| Crystal | Method | Remark | Energy of adsorption from the free atom (negative for stable adsorption) [eV] |
|---|---|---|---|
| a single Fe adatom on bare β-Si3N4(0001) | GGA-PBEsol | the same calculation in r2SCAN+rVV10 missed its lab check on metal adatoms; the surface is metastable, as it has a lower form | -5.148 |